According to r2SCAN+U, MgW4O12 in P-42m has a W 5d partial density of states at the Fermi level per eV per W atom of 0.42 and an O 2p partial density of states at the Fermi level per eV per O atom of 0.038.
At the r2SCAN+rVV10 level, orthorhombic Ba4 Bi8 Zn1 in Pmm2, #25 shows a Ba 5d partial density of states at the Fermi level per eV per Ba atom of 0.17, a Zn 3d partial density of states at the Fermi level per eV per Zn atom of 0.007, a Bi 6s partial density of states at the Fermi level per eV per Bi atom of 0.027 and a Bi 6p partial density of states at the Fermi level per eV per Bi atom of 0.37.
At the r²SCAN level, tetragonal As1 Mn1 Pd1 Pt4 in P4/mmm, #123 shows a Mn 3d partial density of states at the Fermi level per eV per Mn atom of 0.16, a Pd 4d partial density of states at the Fermi level per eV per Pd atom of 0.22, a Pt 5d partial density of states at the Fermi level per eV per Pt atom of 0.29, an As 4s partial density of states at the Fermi level per eV per As atom of 0.041 and an As 4p partial density of states at the Fermi level per eV per As atom of 0.22.
According to r²SCAN, V6Cr5Mn in Immm has a V 3d partial density of states at the Fermi level per eV per V atom of 0.86, a Cr 3d partial density of states at the Fermi level per eV per Cr atom of 0.55 and a Mn 3d partial density of states at the Fermi level per eV per Mn atom of 0.43.
According to r²SCAN, Am2PN4 in Pnma has an Am 6d partial density of states at the Fermi level per eV per Am atom of 0.089, an Am 5f partial density of states at the Fermi level per eV per Am atom of 1.38, a P 3p partial density of states at the Fermi level per eV per P atom of 0.024 and a N 2p partial density of states at the Fermi level per eV per N atom of 0.19.
According to r²SCAN, orthorhombic Co2 S2 Y7 in Imm2, #44 has an Y 4d partial density of states at the Fermi level per eV per Y atom of 0.66, a Co 3d partial density of states at the Fermi level per eV per Co atom of 0.30 and a S 3p partial density of states at the Fermi level per eV per S atom of 0.043.
According to r²SCAN, cubic Ge13 Rh4 Sm3 in Pm-3n, #223 has a Sm 5d partial density of states at the Fermi level per eV per Sm atom of 0.27, a Rh 4d partial density of states at the Fermi level per eV per Rh atom of 0.19, a Ge 4s partial density of states at the Fermi level per eV per Ge atom of 0.041 and a Ge 4p partial density of states at the Fermi level per eV per Ge atom of 0.23.
At the r²SCAN level, hexagonal Ca2 Ga3 Ir1 in P63/mmc, #194 shows a Ca 3d partial density of states at the Fermi level per eV per Ca atom of 0.26, an Ir 5d partial density of states at the Fermi level per eV per Ir atom of 0.44, a Ga 4s partial density of states at the Fermi level per eV per Ga atom of 0.029 and a Ga 4p partial density of states at the Fermi level per eV per Ga atom of 0.38.